Simulation summary

According to r2SCAN, monoclinic IrO8RhSr2 (#5) has a ΔEf of -1.51 eV per atom. At the HSE06 level, Al on a lattice site (AlFe) in fcc Fe (1 in 27) shows a near-Fermi-level density of states (DOS, window half-width ≈ 0.4 eV) of 0.554 states/eV per atom, a DOS spin polarization near EF of -51.37 %, a total spin magnetic moment of the cell of 77.73 μ_B and a max. atomic spin moment ms of 3.147 μ_B. According to rMS-RPBEl, vanadium substituting for Mo in CGaMo2 MAX phase (1 in 16) has a near-Fermi-level density of states (DOS, window half-width ≈ 0.4 eV) of 0.577 states/eV per atom. At the PET-MAD-S 1.6 (machine-learned potential) level, InGaP2 (P4/mmm) shows an atomic volume of 18.9 Å³ per atom.